DFT results

Q: What does LDA (VWN) give for PdSe2 in P63/mmc (remark: doubtful: it includes the strain energy of another functional's geometry)?
A: The energy relative to the 1T phase is 278.1 meV per atom.